DFT results

According to r²SCAN+U, α-sodium manganese dioxide has a wavenumber of the softest optical mode at Γ across the two spin configurations of 174 cm⁻¹ and a spin-phonon shift at the Brillouin zone centre of 11 cm⁻¹.
At the r²SCAN+U level, CoMnO3 (R-3) shows a wavenumber of the softest optical mode at Γ across the two spin configurations of 168 cm⁻¹ and a spin-phonon shift at the Brillouin zone centre of 18 cm⁻¹.